added oxygen atom in amorphous Ta₇₅Si₂₅, mean over cells
functional: r²SCAN
remark: not checked against measurements; a learned potential made the glass
zero-point correction to the activation energy of permeation (from triplet O2 gas): 0.01 eV